{"compound": "Ca2YCu2Si2Se", "space_group": "R-3m, #166", "method": "DFT-r2SCAN", "magnetic moment [μB per atom]": 0.00}
{"compound": "VW3", "space_group": "Pm-3n", "system": "(211) surface", "method": "DFT-r2SCAN", "work function Φ [eV]": 4.37}
{"compound": "NbVZn4Ga2", "space_group": "P4/mmm", "system": "(112) surface", "method": "DFT-r2SCAN", "specific surface energy [J m-2]": 1.66}
{"compound": "Fe2VAl", "space_group": "Fm-3m, #225", "method": "DFT-r2SCAN", "bulk modulus K [GPa]": 239}
{"compound": "CsInSi7Te12", "space_group": "P1", "method": "DFT-PBEsol", "ΔE_f [eV atom⁻¹]": -0.13}
{"compound": "Sn2SbTe2", "space_group": "R3m, #160", "method": "DFT-r2SCAN", "mass density [g/cm^3]": 6.20, "E_hull (compound itself excluded from the hull) [meV atom⁻¹]": 12, "cohesive energy (E_coh) [eV atom⁻¹]": 2.92}
{"compound": "Ag4Ni3O8", "space_group": "C2/m, #12", "method": "r2SCAN+U+rVV10", "mass density [g/cm^3]": 7.13, "E_hull (compound itself excluded from the hull) [meV atom⁻¹]": 151, "total DOS at the Fermi energy [per eV per atom]": 0.24}
{"compound": "(Se4)(SO3F)2", "space_group": "C2/m, #12", "method": "HSE06+D3", "calculated min. direct gap [eV]": 1.66, "mass density [g/cm^3]": 3.46, "E_hull (compound itself excluded from the hull) [meV atom⁻¹]": -13}
{"compound": "Tl2GeS4", "space_group": "C2/m, #12", "method": "DD-r2SCANH with spin-orbit coupling", "calculated energy band gap [eV]": 2.84}
{"compound": "KHg2F6", "space_group": "R32", "method": "DFT-PBEsol", "mass density [g/cm^3]": 5.60, "E_hull (compound itself excluded from the hull) [meV atom⁻¹]": 33, "total DOS at the Fermi energy [per eV per atom]": 0.26}
{"compound": "YFe3IrAs12", "space_group": "R-3, #148", "method": "DFT-PBEsol", "magnetic moment [μB per atom]": 0.00}
{"compound": "ScTiRuIr", "space_group": "F-43m, #216", "method": "DFT-r2SCAN", "calculated energy band gap [eV]": 0.00}
{"compound": "Cu5MgO8", "space_group": "I-4m2", "method": "r2SCAN+U", "remark": "without scattering by spins", "r2SCAN+U phonon thermal conductivity in the a direction at 300 K from Boltzmann transport theory [W m-1 K-1]": 14.44, "lattice contribution to the thermal conductivity along b at 300 K (Peierls–Boltzmann equation, r2SCAN with a Hubbard U correction) [W m-1 K-1]": 14.44, "c-axis lattice thermal conductivity at 300 K from the Boltzmann transport equation with r2SCAN+U [W m-1 K-1]": 12.15, "r2SCAN+U Boltzmann-transport lattice thermal conductivity κ_l along the highest-κ direction at 300 K [W m-1 K-1]": 14.44, "average lattice thermal conductivity of the isotopically pure crystal at 300 K (BTE, r2SCAN+U) [W m-1 K-1]": 13.81}
{"compound": "SnGeSeS", "space_group": "Pmc21", "method": "derived from AMSET without the carriers' screening of phonons (r2SCAN's bands fitted to HSE06's, with spin-orbit coupling), and from the phonons' Boltzmann equation (r2SCAN+rVV10)", "dimensionless figure of merit at 900 K, optimised over electron concentration, with the phonon thermal conductivity scaled from 300 K": 1.18}
{"compound": "InAlAs2", "space_group": "R3m", "method": "r2SCAN+rVV10", "magnetic moment [μB per atom]": 0.00}
{"compound": "W2Tc5Ge2", "space_group": "I4/mmm", "method": "DFT-r2SCAN", "magnetic moment [μB per atom]": 0.00}